Computed values

| compound | space group | system | functional | remark | result |
|---|---|---|---|---|---|
| RuRh3 | Cmmm | - | vdW-DF2 | - | near-Fermi-level density of states (DOS, window half-width ≈ 0.2 eV) 1.534 states/eV per atom; Fermi-surface average of vF 4.111 10⁵ m/s |
| PtTiCuAl3 | Pmm2 | - | vdW-DF-cx | - | computed band gap 0.00 eV |
| TaCo2P2 | P-3m1, trigonal | with the lattice vectors of ZrCo2P2 | AM05 | - | near-Fermi-level density of states (DOS, window half-width ≈ 0.2 eV) 0.569 states/eV per atom |
| In2TaAsO8 | Cmmm, orthorhombic | - | GGA-PBEsol | - | average volume per atom 11.7 Å³/atom |
| InAl2BSb4 | R3m, rhombohedral | - | LAK | - | near-Fermi-level density of states (DOS, window half-width ≈ 0.2 eV) 0.048 states/eV per atom |
| SnPbGe2Te6 | P312 | +1% biaxial strain in the (0001) plane, other dimensions held | rVV10 | without LO-TO splitting | highest phonon wavenumber at q = 0 (without LO–TO splitting) 243 cm^-1 |
| LaNiRuSn2 | I-4m2, tetragonal | - | r²SCAN | - | c-axis resistivity–mean free path product 11.90 10⁻¹⁶ Ω m² |
| Ag10InSn | C2/m, monoclinic | +1.5% (001) biaxial strain | PET-OMat-S (machine-learned potential) | - | strain energy 0.917 meV/atom; mean in-plane stress σ∥ (positive = tensile) 0.465 GPa |
| AgAu2Al | Cm, monoclinic | with the lattice vectors of MgAu2Al | r²SCAN | - | near-Fermi-level density of states (DOS, window half-width ≈ 0.2 eV) 0.290 states/eV per atom; Fermi-surface average of vF 10.32 10⁵ m/s; Drude ħω_p (rms average over x, y and z) 7.559 eV; (ρλ)_avg over directions 9.890 10⁻¹⁶ Ω m² |
| AlRhF6 | R-3, rhombohedral | - | GGA-PBEsol | - | average volume per atom 11.2 Å³/atom |
| Ga2CrN3 | C2/m | - | r²SCAN | - | bulk modulus 253 GPa |
| Ga2AlIn2As5 | R3m, rhombohedral | with the lattice vectors of Ga2AlIn2Sb5 | GGA-PBEsol | - | lowest zone-centre optic mode frequency (negative when imaginary) 36.42 cm^-1 |